otherwise bare GaAs(110) with its in-plane lattice constants changed by −1.5%, reaction CH3* + H* → CH4(g) (recombinative desorption) at two bonded surface atoms (Ga-CH3 and As-H), 1.31 nm² cell by r2SCAN+rVV10 -> ZPE correction to E_a -0.07 eV, zero-point energy correction to the reaction energy to the separated products 0.03 eV
H interstitial in amorphous In-Ga-Zn-O (In:Ga:Zn = 3:1:2), 168-atom sample no. 7 by HSE06 (relaxed in HSE06) + transition-state theory with r2SCAN prefactors (remark: a learned potential made the glass; the activation energy is too high, to judge by measurements) -> log10 of the diffusion prefactor in cm²/s (charge +1, 100 to 400 °C) -0.7
adsorbate-free Al(111), band of the C-C stretch of CH bonded to two C and Ru (mixed with the bend of CH bonded to two C and Ru; the higher in wavenumber of 2 such; 2 modes per cell) at the reacting site after the step RuCp2 → Ru(C5H5)* + C5H5*, 1.1 nm² cell by rev-vdW-DF2 (remark: the product may have lower forms) -> average length of the bonds undergoing the stretching vibration 1.434 Å
thermal ALD of W on W(110) from W(CH3)6, then O2, doses: 10 Pa for 2 s then 100 Pa for 10 s, with 5 s purges by a mean-field microkinetic model on RPBE//rev-vdW-DF2 (worse than guessing on published processes) (remark: this model missed its lab check; the growth of metal is probably false, as such processes give oxides; the model has no sink for the precursor's carbon, so any that stays limits growth; saturation is unsure, as dense layers rebuild the surface; no growth of W, with solid WO3 favoured; that may be false, as this functional puts deposition too far uphill) -> net W deposition per ALD cycle at 100 °C 0.00 atoms/nm², net W deposition per ALD cycle at 200 °C 0.00 atoms/nm², net W deposition per ALD cycle at 300 °C 0.00 atoms/nm²
gaseous CoCp(C2Me2), name: (2-butyne)(cyclopentadienyl)cobalt by binary-encounter-Bethe (BEB) theory on Hartree-Fock orbitals with an ωB97M-V threshold (remark: not checked against measurements; its ionization threshold is unsure; a ground state's spin is unsure) -> total electron-impact ionization cross section at 50 eV 21.6 Å², total electron-impact ionization cross section at 70 eV 23.0 Å², total electron-impact ionization cross section at 100 eV 22.6 Å², total electron-impact ionization cross section at 200 eV 18.4 Å², total electron-impact ionization cross section at 500 eV 11.1 Å², total electron-impact ionization cross section at 1000 eV 6.81 Å²
Ge, P_Ge–V_Ge complex, net spin 1 μB at charge 0 and 0 μB at charge -1 by HISS (remark: the spin is unsure; a lower electronic state was found; such values missed their lab check) -> free-to-bound emission linewidth at 0 K (electron capture in charge state 0) 0.11 eV, emission bandwidth at 0 K for hole capture by a center of charge -1 0.10 eV
amorphous In-Ga-Zn-O (In:Ga:Zn = 2:3:1), O atom (neighbours Ga at 1.94 Å (which has 4 O), Ga at 2.00 Å (4 O), In at 2.16 Å (6 O), In at 2.52 Å (6 O); 1.98 Å from the defect) at an O vacancy (charge 0; the missing O was bonded to 1 In and 2 Ga; nearest metals In at 1.6 Å, Ga at 1.8 Å, Ga at 2.1 Å, In at 2.9 Å and In at 3.6 Å) by r²SCAN (remark: not checked against measurements; a learned potential made the glass; with the core hole its sign may differ) -> initial-state oxygen 1s core-electron binding energy minus its mean value in the film without defects 0.56 eV, initial-state O 1s core-level binding energy shift relative to the same atom in the defect-free structure 0.71 eV
antiferrodistortive O3SrTi, Re_Ti, net spin 0 μB at charge +3 and 1 μB at charge +2 by HISS + one-dimensional multiphonon theory with HSE06 coupling (remark: depends on the cell's size; may include a distortion of the host itself; depends on where the coupling is taken; such values missed their lab check badly, and real capture can be far faster) -> direct multiphonon hole capture cross-section at 300 K, charge state +2 2.6e-20 cm²
Si, In_Si–S_Si complex, charge 0, spin 1/2, about C3v symmetry, nucleus: Si with 4 Si at 2.36 Å, 4.49 Å from the atom with the most spin, mean of 3 alike by HSE06 (remark: probably depends on the cell's size) -> Voronoi spin population of the atom 0.001 electrons, PAW-sphere s spin population of the atom 0.001 electrons
unbroken Si–O bond near the interface of HfO2/SiO2 on (110) silicon, 1.0 Å into the amorphous SiO2 from interface 1, the upper (110) face of Si against SiO2, total charge 0, reaction: among the atoms of Si-O + HF, a step that breaks O-H and F-H and forms O-H, Si-F, O-Hf and Si-F by HSE06 + transition-state theory with a kT/h prefactor (remark: one path at one site in one model; a more direct path may be much lower; an end point may not be fully relaxed; not checked against measurements) -> log10(k_forward [s⁻¹]), ZPE included, at 125 °C 2.0, log10(k_forward [s⁻¹]), ZPE included, at 400 °C 6.7, log10 of the ZPE-corrected reverse rate constant in s⁻¹ at 125 °C 9.1, log10 of the ZPE-corrected reverse rate constant in s⁻¹ at 400 °C 10.9
O interstitial in amorphous In-Ga-Zn-O (In:Ga:Zn = 1:3:6), at a site where it rests at charge 0 as a peroxide ion, with O bonded to Zn at 1.92 Å, Zn at 1.95 Å, Zn at 2.24 Å, and O bonded to Zn at 1.98 Å, Zn at 2.10 Å by r²SCAN (remark: a learned potential made the glass; not checked against measurements, and a related check on crystals missed; a single hole may be bound too weakly; one site in one model; includes a lasting rearrangement of the glass) -> E_CBM - E(0/1−) 1.63 eV, E_CBM - E(1−/2−) 0.88 eV, E(0/1−) - E_VBM 0.05 eV, E(1−/2−) - E_VBM 0.79 eV
bixbyite In2O3 in Ia-3, Al on In's site next to N on O's site, charge +2, spin 1/2, on the In site with 6 O at a mean 2.19 Å, about C1 symmetry, nucleus: N with 1 O at 1.37 Å, 1 Al at 1.91 Å and 1 In at 2.53 Å, part of the defect and with the most spin by HSE06 -> ¹⁴N HFC principal value A_ii (lowest in magnitude) -4.76 MHz, principal component of A(¹⁴N) with the second-largest magnitude -7.71 MHz, A(¹⁴N) principal value (largest in magnitude) 101 MHz, part of the ¹⁴N hyperfine constant a_iso due to core-electron spin polarization -36.0 MHz
4H-SiC (P63mc) doped with beryllium to 1.3×10²¹ cm⁻³ (2.78% of the silicon sites), periodic array of neutral dopants, site beside 4 C (hexagonal), at the undoped r2SCAN lattice, site symmetry 3m, no spin-orbit coupling by LAK on r2SCAN geometries (remark: not checked against measurements; another form is close in energy, and other methods may prefer it) -> doping-induced valence band edge shift (aligned at the host cores) 0.312 eV, spectral weight retained by the valence band edge 58 %, Be-projected weight of the valence-band edge 4.7 %, minority-minus-majority spin splitting of the valence band maximum (VBM) 0.150 eV, CBM shift upon doping, with host-core alignment 0.133 eV, unfolded weight at the conduction band edge E_c 99 %
surface reaction CH3OH_ads → CH2OH_ads + H_ads on Ru(0001) with 2.0 × 10¹⁴ cm⁻² of preadsorbed CH2CHCHCH2, 1.02 nm² cell by RPBE//rev-vdW-DF2 -> reverse activation barrier from the separately adsorbed products 0.84 eV
O_N near the Al2O3/GaN(0001) interface, 6.1 Å into the GaN from interface 2, the N face, (000-1), of GaN against Al2O3, at a site bonded to 4 Ga, Fermi level at the VBM of GaN, against O2 molecules and N2 molecules by r²SCAN (remark: one site in one model; not checked against measurements) -> defect formation energy E_f for q = +1 -3.56 eV
hydroxylated β-Ga2O3(010) surface with 5.8 terminal and 5.8 bridging OH groups per nm², C atom (in C2H5O; bonded to 3 H and C) of the adsorbed product of the step OH* + EtOH → OEt* + H2O, coverage 0.73 per nm² by r2SCAN on r2SCAN+rVV10 geometries (remark: the product may have lower forms) -> initial-state Bader charge of C (no core hole) 0.00 e, final-state partial charge on C from Bader analysis, including the charge of the core hole -1.09 e, change in adsorbate Bader electron population from the ground state to the core-hole state (overestimates electron transfer) 0.12